PBEsol+DMFT run on Ag2RuSc3 (space group P4/mmm), -1% uniaxial strain parallel to [001] finished: calculated electronic band gap = 0.00 eV
GGA-PBEsol run on BaSrCuZn (space group R3m), on the lattice of BaSrPtZn finished: calculated electronic band gap = 0.00 eV
GW (G0W0@PBEsol) run on AsB3PSb (space group P3m1), at p = 2 GPa finished: calculated electronic band gap = 1.02 eV
BEEF-vdW run on InGa3As2Sb2 (space group R3m), +3% biaxial strain in the (11-20) plane finished: calculated electronic band gap = 0.00 eV
r2SCAN meta-GGA run on Mg3Ni2Rh (space group P4/mmm) finished: calculated electronic band gap = 0.00 eV
TASK run on 27R-CSi finished: calculated electronic band gap = 2.72 eV; vs measured: CSi (phase not stated): band gap 3.0 eV (298 K)
AM05 run on Ir2NbPt (space group P4/mmm) finished: calculated electronic band gap = 0.00 eV
SOGGA run on Ag2AuSn2 (space group P3m1) finished: calculated electronic band gap = 0.00 eV